- TiMgN2 [R-3m, #166]: r²SCAN (remark: has imaginary modes) most imaginary phonon frequency -99 cm^-1, phonon cutoff frequency 722 cm^-1, highest Γ-point LO phonon wavenumber 710 cm^-1